Simulation summary

Co3Cd4Sn3 (space group Im-3m) was studied in DFT (r2SCAN), where its ρ_calc equals 8.39 g cm⁻³, its atomisation energy per atom equals 2.60 eV per atom and its density of states at the Fermi energy equals 0.429 per eV per atom. Within r2SCAN+rVV10, Cu3Si2Bi3 (space group P1) is found to have a ρ_calc of 8.31 g cm⁻³, an energy relative to competing phases of 70 meV per atom and a density of states at the Fermi energy of 0.21 per eV per atom. Within DFT (r2SCAN), LiS8ScZr5 (space group P31, trigonal) is found to have a volume per atom of 19 Å3/atom. Within r2SCAN+U, F6KMgMn (space group Cccm, orthorhombic) is found to have a maximum altermagnetic splitting ΔE_max of 0.67 eV, an average altermagnetic spin splitting of 0.065 eV and a stabilization energy of the best altermagnetic state over the best non-altermagnetic state of 1.5 meV per magnetic atom. AlCo5Si2 (space group P4/mmm, tetragonal) was studied in DFT (r2SCAN), where its formation energy from the elements equals -0.4 eV per atom. Within DFT (r2SCAN), the (100) surface of IrSi (space group P213) is found to have a surface energy γ of 1.4 J m-2. Within r2SCAN+rVV10, Bi2FeW (space group P-3m1, trigonal) is found to have a formation energy from the elements of 0.1 eV per atom. Within DFT (r2SCAN), FeIr2Sc (space group Fm-3m, cubic) is found to have a formation energy from the elements of -0.6 eV per atom.